| formula | symmetry | system | method | remark | result |
|---|---|---|---|---|---|
| Sc2SbS | R3m | neutral S vacancy, 28-atom cell, from the pure elements | HSE06 | doubtful: it includes the strain energy of another functional's geometry | E_f 4.68 eV |
| Zn8SSeTe6 | Pmm2, orthorhombic | neutral Te_i defect, 32-atom cell, from the pure elements | r2SCAN | - | E_f 2.11 eV |
| BiSc4Se2 | P21/m, monoclinic | neutral v_Sc defect (8-fold site), 28-atom cell | v2-sregTM | - | density of states within about 0.4 eV of the Fermi energy 0.712 states/eV per atom |
| Zn2Sr3Ba | P4mm, tetragonal | - | PBEsol | without LO-TO splitting | highest Γ-point phonon frequency 115 cm⁻¹ |